{"compound": "baddeleyite-type HfO2", "system": "pair made of a Ca atom occupying a Hf lattice site and a N atom occupying an O lattice site", "method": "PBE0", "remark": "the host may rearrange around Ca_Hf–N_O(+5); Ca_Hf–N_O(+5) may not be converged; the host may rearrange around Ca_Hf(0); N_O(+5) may not be converged", "complex binding energy (Ca_Hf^× + N_O^••••• → (Ca_Hf-N_O)^•••••, > 0 is attractive) [eV]": 1.50}